Calculations on AgCdScY [F-43m, no. 216] with rSCAN yield a volume of 22.9 A^3/atom. Calculations on Fe2InNb [Fm-3m, no. 225] (+1% equibiaxial strain in (110)) with r2SCAN meta-GGA yield a volume of 14.3 A^3/atom. Calculations on Ga3NSb2 [Pmm2, no. 25] with GGA-PBEsol yield a volume of 21.6 A^3/atom. With SevenNet-0 (machine-learned potential), we obtain for ordered Ge0.5Sn0.5Te0.5Se0.5 [Cm, no. 8] (remark: doubtful: it relaxed to a cell whose proportions differ from the given one's by over 8%) a volume of 29.3 A^3/atom.